First-principles data

According to r2SCAN meta-GGA, TaAs₂ [I4/mmm, #139] has a density of states within about 0.4 eV of the Fermi level of 0.439 states/eV per atom. According to DFT (PBEsol), WTiO4 [Cmmm] has a density of states within about 0.4 eV of the Fermi level of 0.567 states/eV per atom. According to DFT (PBEsol), Fe2SbSe [P-6m2] has a density of states within about 0.4 eV of the Fermi level of 0.997 states/eV per atom, a spin polarisation near the Fermi level of -32.03 % and a largest spin moment on one atom of 1.250 μB. According to r2SCAN meta-GGA, HfZrCoP [Pm, #6] (superlattice with 1/1 periodicity) has a density of states within about 0.4 eV of the Fermi level of 0.716 states/eV per atom. According to DFT (PBEsol), Ta₂SnSiC₄ [P3m1, #156] (superlattice with 3/3 periodicity) has a density of states within about 0.4 eV of the Fermi level of 0.324 states/eV per atom. According to PW91, Zr₂HfTaGe₄ [Pmmm, #47] (superlattice with 1/1 periodicity) has a density of states within about 0.4 eV of the Fermi level of 0.462 states/eV per atom. According to DFT-LDA, Hf₂NbWO₈ [P1, #1] (superlattice with 1/1 periodicity) (remark: doubtful) has a density of states within about 0.4 eV of the Fermi level of 0.346 states/eV per atom. According to DFT (PBEsol), NbWAl₁₀ [P321, #150] (superlattice with 2/2 periodicity) (remark: doubtful) has a density of states within about 0.4 eV of the Fermi level of 0.309 states/eV per atom. At the DFT (PBEsol) level, MgCu2Sn [P63/mmc] shows a density of states within about 0.4 eV of the Fermi level of 0.265 states/eV per atom. According to PW91, NbSiC₂ [P6₃mc, #186] has a density of states within about 0.4 eV of the Fermi level of 0.399 states/eV per atom. At the r2SCAN meta-GGA level, HfZrSeTe₃ [P3m1, #156] (superlattice with 1/1 periodicity) shows a density of states within about 0.4 eV of the Fermi level of 0.227 states/eV per atom. At the DFT (PBEsol) level, Cu₂AgIn [P4/mmm, #123] shows a density of states within about 0.4 eV of the Fermi level of 0.268 states/eV per atom.